DFT results

r2SCAN+rVV10 gives thallium strontium vanadium oxide (Tl4SrV2O8) in P21, monoclinic a magnetic moment per atom of 0.00 μB per atom.

r²SCAN gives RuIr2Be in P4/mmm a magnetic moment per atom of 0.00 μB per atom.

r²SCAN gives GaSiP3 in Pnma a magnetic moment per atom of 0.00 μB per atom.

HSE gives Ba2MgB2S6 in R-3m a magnetic moment per atom of 0.00 μB per atom.

GGA-PBEsol predicts that lanthanum iron phosphide (LaFe2P2) in I4/mmm, tetragonal has a magnetic moment per atom of 0.00 μB per atom.

r²SCAN gives monoclinic double perovskite strontium yttrium niobate a magnetic moment per atom of 0.00 μB per atom.

r²SCAN gives calcium rhodium hydride (Ca2RhH6) in P-3m1, trigonal a magnetic moment per atom of 0.00 μB per atom.

r²SCAN gives thortveitite (scandium disilicate) a magnetic moment per atom of 0.00 μB per atom.

r2SCAN+rVV10 predicts that LaYSiI2 in C2/m, monoclinic has a magnetic moment per atom of 0.00 μB per atom.

r²SCAN predicts that half-Heusler HfIrSb in F-43m, cubic has a magnetic moment per atom of 0.00 μB per atom.

r²SCAN gives lithium bismuth sulfide (LiBiS2) in Fd-3m, cubic a magnetic moment per atom of 0.00 μB per atom.

r2SCAN+rVV10 gives potassium palladium hydride (K2PdH5) in I4/mmm, tetragonal a magnetic moment per atom of 0.00 μB per atom.